r²SCAN+U run on Fe3CrV2(PO4)6 (P1) finished: E_f = -2.3 eV atom⁻¹
DFT (r2SCAN) run on Ti2Ni2IrPtAl2 (P-4m2) finished: E_f = -0.9 eV atom⁻¹
r²SCAN+U run on K2CeCoO4 (I-4) finished: E_f = -2.2 eV atom⁻¹
DFT (r2SCAN) run on TiPd12Au3 (P4/mmm) finished: E_f = -0.2 eV atom⁻¹
DFT (r2SCAN) run on MnAu14Sb (Amm2) finished: E_f = 0.0 eV atom⁻¹
DFT (r2SCAN) run on Na2LiCdF6 (P2_1/c) finished: E_f = -2.5 eV atom⁻¹
DFT (r2SCAN) run on MgNi2Sn2 (Pmmn) finished: E_f = -0.2 eV atom⁻¹
r²SCAN+rVV10 run on Rb3U3GeSe8 (R-3m) finished: E_f = -1.4 eV atom⁻¹